Compound, Symmetry, Theory, Result, experiment
HfNb2, "I4/mmm, #139", DFT (r2SCAN), crystallographic density Dx 10.38 g/cm^3; E_coh per atom 6.37 eV per atom; Fermi-level density of states 1.331 per eV per atom, -
zirconium carbosulfide, "R-3m, #166", DFT (r2SCAN), crystallographic density Dx 6.01 g/cm^3; energy relative to competing phases 69 meV/atom; Fermi-level density of states 0.32 per eV per atom, Zr2CS (P63/mmc): density 6.2 g/cm³